Si0.5Ge0.5(100)-(2×1), with one Cl on each dimer atom versus amorphous Al2O3 with 7.2 OH per nm², initial uptake of SiH2Cl2 with no inhibitor, p_precursor = 10 Pa | transition-state theory on rev-vdW-DF2//r²SCAN+rVV10 (no better than guessing on published processes) (remark: this method missed its lab check on sticking probabilities; first steps on ideal surfaces, not a film's selectivity; one patch of a glass that a learned potential made; the limits are for a further step that takes 1 s or no time; the slab has a lower form; this approach missed its lab check on selectivity; uptake on Al2O3 may be too high; uptake on Cl-terminated SiGe may be too low) | lower limit of log10 of the uptake rate on Cl-terminated SiGe over that on Al2O3 (400 °C) -25.7 | lower limit of log10 of the uptake rate on Cl-terminated SiGe over that on Al2O3 (500 °C) -24.1 | lower limit of log10 of the uptake rate on Cl-terminated SiGe over that on Al2O3 (600 °C) -22.8 | upper limit of log10 of the uptake rate on Cl-terminated SiGe over that on Al2O3 (400 °C) -12.0 | upper limit of log10 of the uptake rate on Cl-terminated SiGe over that on Al2O3 (500 °C) -10.4 | upper limit of log10 of the uptake rate on Cl-terminated SiGe over that on Al2O3 (600 °C) -9.2
a Si vacancy with added 2 H near the interface of Si3N4 on Si(001), 3.8 Å into the Si from interface 1 | HSE06 (remark: one site in one model; this method missed its lab check) | isotropic Si-29 hyperfine coupling of the atom with the most spin (charge state -1) -451.9 MHz
pristine TiN(100), reaction [C2H6N]* + Ru(C6H6)(chd) → [C2H6N]Ru(C6H6)* + chd (Ru(C6H6)(chd) = (benzene)(1,3-cyclohexadiene)ruthenium) at a full inhibitor layer of bis(dimethylamino)dimethylsilane (bound by SiMe2(NMe2)2 → SiC4H12N* + C2H6N*; 1.1 per nm²), less one molecule per cell,, 1.78 nm² slab cell, gas phase at 10 Pa | transition-state theory on r²SCAN+rVV10 (remark: not checked against measurements; from a constrained structure, not a true saddle; its electronic state is in doubt; the final products' energy is unknown; with estimated vibrations) | log10 of the net rate per site in s⁻¹, ignoring competing reactions (150 °C) -36.6 | log10 of the net rate per site in s⁻¹, ignoring competing reactions (250 °C) -29.8 | log10 of the net rate per site in s⁻¹, ignoring competing reactions (350 °C) -25.2
the gas-phase dissociative ionization e⁻ + V(iPr)Cl3 → V(iPr)Cl2⁺ + Cl + 2 e⁻ | PBE0-D3(BJ)//ωB97X-D3(BJ) (remark: not checked against measurements) | thermochemical threshold energy at 0 K 11.34 eV
bixbyite In2O3 in Ia-3, interstitial F next to interstitial F, charge -1, spin 1/2, about C1 symmetry, nucleus: In with 6 O at 2.07 to 2.21 Å, 2.13 Å from the atom with the most spin | DD-PBE0 on HSE06 geometries | quadrupole coupling eQVzz/h of ¹¹⁵In 178 MHz | net spin on the atom (in its Voronoi cell) -0.005 electrons
amorphous InGaZnO4, O atom (of a hydroxyl; neighbours Zn at 2.00 Å (which has 4 O), Zn at 2.03 Å (4 O), Zn at 2.04 Å (4 O); H at 0.978 Å; 0.98 Å from the defect) at interstitial H (charge +1; as a hydroxyl; nearest metals Zn at 2.3 Å, Zn at 2.6 Å, Zn at 2.6 Å, Zn at 2.7 Å and Ga at 2.8 Å) | HSE06 ΔSCF on r²SCAN geometries (remark: a learned potential made the glass; without the cell's charged background, about 0.2 eV higher per unit of positive charge) | core-level O 1s binding-energy shift (relative to its element's mean in the defect-free film) 0.94 eV
Ni3Si in No. 221, B_i, most stable position, B coordination: 6 Ni | r2SCAN | Bader charge of B 0.01 e | Bader volume of B 5.4 Å³
perovskite CaTiO3, (001) film clamped to the lattice of SrVO3, space group P21/m | LDA (remark: not checked against measurements) | strain energy relative to the stress-free cell 1.4 meV per formula unit | mean in-plane stress (positive if tensile) 1.2 GPa | imposed biaxial strain (positive if tensile) 0.25 %